DFT results

| Compound | Space group | Functional | net magnetic moment μ [μB per atom] |
|---|---|---|---|
| orthorhombic Ca₃Nb₂O₈ | #64 | HSE06 hybrid DFT | 0.00 |
| orthorhombic ZrSnGe | #63 | r2SCAN meta-GGA | 0.00 |